1. tetragonal ZrPd6Sb (P4/mmm): r²SCAN lattice parameter along the a axis 5.680 Å, lattice constant c 3.999 Å, mass density 10.96 g/cm3, nearest-neighbor distance averaged over all atoms 2.809 Å
2. In6PSb4As (C2): GGA-PBEsol average volume per atom 31.8 Å³/atom
3. orthorhombic MgZnSiS4 (Imma): r²SCAN (remark: doubtful) total (electronic + ionic) dielectric constant 19.8
4. orthorhombic TaNb2HfN4 (Pmm2), constrained to the TaNb2VN4 lattice: r²SCAN λ_ep 0.252, electron MFP at 300 K 8.104 nm
5. tetragonal MgScNS (P4/mmm): r2SCANh theoretical band-gap energy 1.60 eV
6. monoclinic Na4GaCl5 (C2/m): HSE theoretical band-gap energy 4.60 eV
7. Zr4CoPd (P4/mmm), on the lattice of Ti4CoPd: GGA-PBEsol wavenumber of the lowest-lying optical phonon at the Brillouin zone centre (negative if imaginary) 98.72 cm-1
8. tetragonal Pd4Au3Al (I4/mmm): GGA-PBEsol average volume per atom 15.3 Å³/atom